formula, symmetry, theory, density [g/cm³], energy above competing phases [meV/atom], cohesive energy [eV/atom], states at Fermi level [per eV per atom]
ThUC2, "R-3m, #166", DFT (r2SCAN), 12.15, -17, 7.02, 0.46